Computed values

Crystal, Space group, Method, Cell volume per atom [A^3/atom]
hexagonal ScPt2Ga, "P63/mmc, no. 194", r²SCAN, 17.1
rhombohedral LaYO3, "R-3, no. 148", PET-MAD-S 1.6 (machine-learned potential), 16.0